Calculations on the antipolar Pbca phase of HfO2 with Bi substituted on 12.5% of the cation sites and 3.12% of the O sites vacant for charge compensation (zero external stress, random alloy modelled by one Hf28Bi4O62 SQS) with HSE06 on r2SCAN+rVV10 geometries (remark: not checked against measurements) yield a HOMO energy relative to the polar Pca2_1 phase, anion-aligned of 0.14 eV and an E_CBM − E_CBM(polar Pca21 phase), aligned at the anions of 0.17 eV. With HSE06 on r2SCAN+rVV10 geometries, we obtain for ZrO2:In,Nb (6.25 and 6.25 cat%, respectively) in the monoclinic P21/c phase (zero external stress, random alloy modelled by one Zr28In2Nb2O64 SQS) (remark: not checked against measurements) a HOMO energy relative to the polar Pca2_1 phase, anion-aligned of -0.01 eV and an E_CBM − E_CBM(polar Pca21 phase), aligned at the anions of -0.10 eV.